| compound | space group | system | theory | remark | result |
|---|---|---|---|---|---|
| MoH(CO) adsorbed on the Mo(110) surface | - | - | rev-vdW-DF2 | - | nearest-neighbor distance from adsorbate Mo to surface Mo 2.38 Å; minimum adsorbate–surface C–Mo distance 2.06 Å; minimum adsorbate–surface H–Mo distance 1.97 Å; intra-adsorbate Mo–C bond length 2.31 Å; intra-adsorbate Mo–O bond length 2.10 Å; intra-adsorbate C–O bond length 1.28 Å |
| monoclinic HfO2 | P21/c | Cu on Hf's site, in its lowest form at each charge | r2SCAN | not checked against measurements | (2-/3-) level relative to the valence band maximum 3.50 eV; pressure coefficient of the (-2/-3) charge transition level with respect to the valence band edge 42 meV/GPa; pressure coefficient of EC − ε(-2/-3) -37 meV/GPa |